TiNi2Cu [P4/mmm], (110) surface, 6.4 Å film by vdW-DF3-opt1 => DOS near EF (about ±0.2 eV) 0.481 states/eV per atom